Simulation summary

Substitutional P on the Si site in 4H-silicon carbide in P6_3mc (4H phase, silicon k position, q = +1, 1×10²⁶ defects/m³, orientation-averaged, no scattering by free electrons or holes) was studied in r2SCAN + T-matrix and Boltzmann transport (remark: this method missed its lab check on dopants that give free carriers; the defect's scattering is probably a little low), where its phonon thermal conductivity degradation (T = 300 K) equals 3.6 % and its additional thermal resistivity at 300 K equals 0.087 m K/kW.